DFT results

formula	case	theory	remark	result
reaction SiH2N(C(CH3)(NCH3))(CH3)* → SiHN(C(CH3)(NCH3))(CH3)* + H* on Sc/Si-terminated ScSi(010) (axes c < a < b)	-	harmonic transition-state theory on RPBE//rev-vdW-DF2	the program warned about an electronic state; no saddle, as the path falls straight to the products	log10 of the forward rate constant in s⁻¹ (200 °C) 6.8; log10 of the forward rate constant in s⁻¹ (300 °C) 7.8; log10 of the forward rate constant in s⁻¹ (400 °C) 8.5; log10 of the backward rate constant in s⁻¹ (300 °C, per site at unit coverages) 5.8
HfF4(100) with one added HfF4 unit	reaction Hf(hfac)3* + F* + Hhfac(g) → Hf(hfac)4* + HF(g) at the added Hf atom (originally bonded to 6 F), 1.52 nm² cell	HSE06-D3(BJ)//r2SCAN+rVV10	not checked against measurements; a state may be metastable; crowded by its periodic images	reaction energy of the ligand's uptake 0.24 eV